Simulation summary

| Formula | System | Theory | Remark | Result |
|---|---|---|---|---|
| gaseous GaCl2(OMe) | name: dichloro(methoxo)gallium | ωB97X-D3(BJ) | - | Hirshfeld atomic charge of Ga 0.59 e; minimum Hirshfeld atomic charge q(Cl) -0.19 e; highest q_Hirshfeld among the Cl atoms -0.18 e; Hirshfeld partial charge on the methoxido ligand -0.22 e |
| single Nb atom on freestanding 1T-PtS₂ monolayer with one S vacancy in the top S layer | - | HSE06+rVV10 on r2SCAN+rVV10 geometries | the same calculation in r2SCAN+rVV10 missed its lab check | energy at the penetration transition state, referenced to the free atom -4.73 eV |